Relaxed structures from a DFT study of an ordered alloy with Ag on 1 of 16 Cu sites in Cu (Fm-3m); neutral Cu15Ag cell of symmetry Im-3m, in tension along [110]

They can include metastable forms, forms that only their symmetry keeps from distorting, and reference structures, such as a clean host or a free molecule. Many lattices were held, and may come from another functional.

The crystal with its guest (Cu15Ag), relaxed in r2SCAN with the lattice free:
{"group": "Im-3m", "cell": {"a": 7.228}, "sites": [["Ag", "2a", 0, 0, 0], ["Cu", "6b", 0, 0, 0.5], ["Cu", "24h", 0, 0.2547, 0.2547]]}

The crystal with its guest (Cu15Ag), relaxed in r2SCAN with its tensile strain held at 1% and its other strains free:
{"group": "Fmmm", "cell": {"a": 7.167, "b": 10.235, "c": 10.324}, "sites": [["Ag", "4a", 0, 0, 0], ["Cu", "4b", 0, 0, 0.5], ["Cu", "8c", 0, 0.25, 0.25], ["Cu", "8h", 0, 0.2455, 0.5], ["Cu", "8i", 0, 0, 0.2542], ["Cu", "32p", 0.2452, 0.1274, 0.3724]]}

The crystal with its guest (Cu15Ag), relaxed in r2SCAN with its tensile strain held at 2.5% and its other strains free:
{"group": "Fmmm", "cell": {"a": 7.074, "b": 10.26, "c": 10.477}, "sites": [["Ag", "4a", 0, 0, 0], ["Cu", "4b", 0, 0, 0.5], ["Cu", "8c", 0, 0.25, 0.25], ["Cu", "8h", 0, 0.2456, 0.5], ["Cu", "8i", 0, 0, 0.2535], ["Cu", "32p", 0.245, 0.1274, 0.3721]]}

The crystal with its guest (Cu15Ag), relaxed in r2SCAN with its tensile strain held at 5% and its other strains free:
{"group": "Fmmm", "cell": {"a": 6.909, "b": 10.305, "c": 10.733}, "sites": [["Ag", "4a", 0, 0, 0], ["Cu", "4b", 0, 0, 0.5], ["Cu", "8c", 0, 0.25, 0.25], ["Cu", "8h", 0, 0.246, 0.5], ["Cu", "8i", 0, 0, 0.2522], ["Cu", "32p", 0.2446, 0.1274, 0.3716]]}

The crystal with its guest (Cu15Ag), relaxed in r2SCAN with its tensile strain held at 10% and its other strains free:
{"group": "Fmmm", "cell": {"a": 6.492, "b": 10.489, "c": 11.244}, "sites": [["Ag", "4a", 0, 0, 0], ["Cu", "4b", 0, 0, 0.5], ["Cu", "8c", 0, 0.25, 0.25], ["Cu", "8h", 0, 0.2478, 0.5], ["Cu", "8i", 0, 0, 0.2486], ["Cu", "32p", 0.2422, 0.1275, 0.371]]}

The crystal with its guest (Cu15Ag), relaxed in r2SCAN with its tensile strain held at 6.25% and its other strains free:
{"group": "Fmmm", "cell": {"a": 6.813, "b": 10.341, "c": 10.861}, "sites": [["Ag", "4a", 0, 0, 0], ["Cu", "4b", 0, 0, 0.5], ["Cu", "8c", 0, 0.25, 0.25], ["Cu", "8h", 0, 0.2463, 0.5], ["Cu", "8i", 0, 0, 0.2512], ["Cu", "32p", 0.2441, 0.1274, 0.3714]]}

The crystal with its guest (Cu15Ag), relaxed in r2SCAN with its tensile strain held at 8.75% and its other strains free:
{"group": "Fmmm", "cell": {"a": 6.612, "b": 10.424, "c": 11.116}, "sites": [["Ag", "4a", 0, 0, 0], ["Cu", "4b", 0, 0, 0.5], ["Cu", "8c", 0, 0.25, 0.25], ["Cu", "8h", 0, 0.2471, 0.5], ["Cu", "8i", 0, 0, 0.2495], ["Cu", "32p", 0.243, 0.1275, 0.371]]}

The crystal with its guest (Cu15Ag), relaxed in r2SCAN with its tensile strain held at 8.12% and its other strains free:
{"group": "Fmmm", "cell": {"a": 6.67, "b": 10.396, "c": 11.052}, "sites": [["Ag", "4a", 0, 0, 0], ["Cu", "4b", 0, 0, 0.5], ["Cu", "8c", 0, 0.25, 0.25], ["Cu", "8h", 0, 0.2469, 0.5], ["Cu", "8i", 0, 0, 0.2499], ["Cu", "32p", 0.2433, 0.1274, 0.3711]]}

The crystal with its guest (Cu15Ag), relaxed in r2SCAN with its tensile strain held at 7.5% and its other strains free:
{"group": "Fmmm", "cell": {"a": 6.718, "b": 10.377, "c": 10.988}, "sites": [["Ag", "4a", 0, 0, 0], ["Cu", "4b", 0, 0, 0.5], ["Cu", "8c", 0, 0.25, 0.25], ["Cu", "8h", 0, 0.2467, 0.5], ["Cu", "8i", 0, 0, 0.2503], ["Cu", "32p", 0.2436, 0.1274, 0.3712]]}

The crystal with its guest (Cu15Ag), relaxed in PBEsol with the lattice free:
{"group": "Im-3m", "cell": {"a": 7.201}, "sites": [["Ag", "2a", 0, 0, 0], ["Cu", "6b", 0, 0, 0.5], ["Cu", "24h", 0, 0.2544, 0.2544]]}

The crystal with its guest (Cu15Ag), relaxed in PBEsol with its tensile strain held at 1% and its other strains free:
{"group": "Fmmm", "cell": {"a": 7.143, "b": 10.198, "c": 10.286}, "sites": [["Ag", "4b", 0, 0, 0.5], ["Cu", "4a", 0, 0, 0], ["Cu", "8c", 0, 0.25, 0.25], ["Cu", "8h", 0, 0.2458, 0], ["Cu", "8i", 0, 0, 0.2461], ["Cu", "32p", 0.2455, 0.1272, 0.1274]]}

The crystal with its guest (Cu15Ag), relaxed in PBEsol with its tensile strain held at 2.5% and its other strains free:
{"group": "Fmmm", "cell": {"a": 7.051, "b": 10.218, "c": 10.439}, "sites": [["Ag", "4b", 0, 0, 0.5], ["Cu", "4a", 0, 0, 0], ["Cu", "8c", 0, 0.25, 0.25], ["Cu", "8h", 0, 0.246, 0], ["Cu", "8i", 0, 0, 0.2469], ["Cu", "32p", 0.2453, 0.1272, 0.1277]]}

The crystal with its guest (Cu15Ag), relaxed in PBEsol with its tensile strain held at 5% and its other strains free:
{"group": "Fmmm", "cell": {"a": 6.889, "b": 10.258, "c": 10.694}, "sites": [["Ag", "4b", 0, 0, 0.5], ["Cu", "4a", 0, 0, 0], ["Cu", "8c", 0, 0.25, 0.25], ["Cu", "8h", 0, 0.2463, 0], ["Cu", "8i", 0, 0, 0.2482], ["Cu", "32p", 0.2449, 0.1272, 0.1282]]}

The crystal with its guest (Cu15Ag), relaxed in PBEsol with its tensile strain held at 6.25% and its other strains free:
{"group": "Fmmm", "cell": {"a": 6.799, "b": 10.29, "c": 10.821}, "sites": [["Ag", "4b", 0, 0, 0.5], ["Cu", "4a", 0, 0, 0], ["Cu", "8c", 0, 0.25, 0.25], ["Cu", "8h", 0, 0.2467, 0], ["Cu", "8i", 0, 0, 0.2491], ["Cu", "32p", 0.2444, 0.1272, 0.1284]]}

The crystal with its guest (Cu15Ag), relaxed in PBEsol with its tensile strain held at 10% and its other strains free:
{"group": "Fmmm", "cell": {"a": 6.487, "b": 10.426, "c": 11.203}, "sites": [["Ag", "4b", 0, 0, 0.5], ["Cu", "4a", 0, 0, 0], ["Cu", "8c", 0, 0.25, 0.25], ["Cu", "8h", 0, 0.248, 0], ["Cu", "8i", 0, 0, 0.2516], ["Cu", "32p", 0.2426, 0.1274, 0.1287]]}

The crystal with its guest (Cu15Ag), relaxed in PBEsol with its tensile strain held at 8.75% and its other strains free:
{"group": "Fmmm", "cell": {"a": 6.608, "b": 10.361, "c": 11.075}, "sites": [["Ag", "4b", 0, 0, 0.5], ["Cu", "4a", 0, 0, 0], ["Cu", "8c", 0, 0.25, 0.25], ["Cu", "8h", 0, 0.2474, 0], ["Cu", "8i", 0, 0, 0.2508], ["Cu", "32p", 0.2434, 0.1273, 0.1287]]}

The crystal with its guest (Cu15Ag), relaxed in PBEsol with its tensile strain held at 7.5% and its other strains free:
{"group": "Fmmm", "cell": {"a": 6.703, "b": 10.323, "c": 10.948}, "sites": [["Ag", "4b", 0, 0, 0.5], ["Cu", "4a", 0, 0, 0], ["Cu", "8c", 0, 0.25, 0.25], ["Cu", "8h", 0, 0.247, 0], ["Cu", "8i", 0, 0, 0.2499], ["Cu", "32p", 0.2439, 0.1273, 0.1285]]}

The crystal with its guest (Cu15Ag), relaxed in RPBE with the lattice free:
{"group": "Im-3m", "cell": {"a": 7.427}, "sites": [["Ag", "2a", 0, 0, 0], ["Cu", "6b", 0, 0, 0.5], ["Cu", "24h", 0, 0.2545, 0.2545]]}

The crystal with its guest (Cu15Ag), relaxed in RPBE with its tensile strain held at 1% and its other strains free:
{"group": "Fmmm", "cell": {"a": 7.368, "b": 10.512, "c": 10.608}, "sites": [["Ag", "4a", 0, 0, 0], ["Cu", "4b", 0, 0, 0.5], ["Cu", "8c", 0, 0.25, 0.25], ["Cu", "8h", 0, 0.2456, 0.5], ["Cu", "8i", 0, 0, 0.254], ["Cu", "32p", 0.2454, 0.1272, 0.3725]]}

The crystal with its guest (Cu15Ag), relaxed in RPBE with its tensile strain held at 2.5% and its other strains free:
{"group": "Fmmm", "cell": {"a": 7.277, "b": 10.531, "c": 10.765}, "sites": [["Ag", "4a", 0, 0, 0], ["Cu", "4b", 0, 0, 0.5], ["Cu", "8c", 0, 0.25, 0.25], ["Cu", "8h", 0, 0.2457, 0.5], ["Cu", "8i", 0, 0, 0.2533], ["Cu", "32p", 0.2453, 0.1272, 0.3723]]}

The crystal with its guest (Cu15Ag), relaxed in RPBE with its tensile strain held at 5% and its other strains free:
{"group": "Fmmm", "cell": {"a": 7.113, "b": 10.577, "c": 11.028}, "sites": [["Ag", "4a", 0, 0, 0], ["Cu", "4b", 0, 0, 0.5], ["Cu", "8c", 0, 0.25, 0.25], ["Cu", "8h", 0, 0.2462, 0.5], ["Cu", "8i", 0, 0, 0.2519], ["Cu", "32p", 0.2447, 0.1273, 0.3717]]}

The crystal with its guest (Cu15Ag), relaxed in RPBE with its tensile strain held at 10% and its other strains free:
{"group": "Fmmm", "cell": {"a": 6.715, "b": 10.731, "c": 11.553}, "sites": [["Ag", "4a", 0, 0, 0], ["Cu", "4b", 0, 0, 0.5], ["Cu", "8c", 0, 0.25, 0.25], ["Cu", "8h", 0, 0.2477, 0.5], ["Cu", "8i", 0, 0, 0.2486], ["Cu", "32p", 0.2427, 0.1274, 0.371]]}

The crystal with its guest (Cu15Ag), relaxed in RPBE with its tensile strain held at 6.25% and its other strains free:
{"group": "Fmmm", "cell": {"a": 7.024, "b": 10.605, "c": 11.159}, "sites": [["Ag", "4a", 0, 0, 0], ["Cu", "4b", 0, 0, 0.5], ["Cu", "8c", 0, 0.25, 0.25], ["Cu", "8h", 0, 0.2464, 0.5], ["Cu", "8i", 0, 0, 0.2511], ["Cu", "32p", 0.2443, 0.1273, 0.3715]]}

The crystal with its guest (Cu15Ag), relaxed in RPBE with its tensile strain held at 8.75% and its other strains free:
{"group": "Fmmm", "cell": {"a": 6.828, "b": 10.673, "c": 11.422}, "sites": [["Ag", "4a", 0, 0, 0], ["Cu", "4b", 0, 0, 0.5], ["Cu", "8c", 0, 0.25, 0.25], ["Cu", "8h", 0, 0.2471, 0.5], ["Cu", "8i", 0, 0, 0.2494], ["Cu", "32p", 0.2434, 0.1273, 0.3711]]}

The crystal with its guest (Cu15Ag), relaxed in RPBE with its tensile strain held at 7.5% and its other strains free:
{"group": "Fmmm", "cell": {"a": 6.928, "b": 10.636, "c": 11.291}, "sites": [["Ag", "4a", 0, 0, 0], ["Cu", "4b", 0, 0, 0.5], ["Cu", "8c", 0, 0.25, 0.25], ["Cu", "8h", 0, 0.2468, 0.5], ["Cu", "8i", 0, 0, 0.2503], ["Cu", "32p", 0.2439, 0.1273, 0.3713]]}
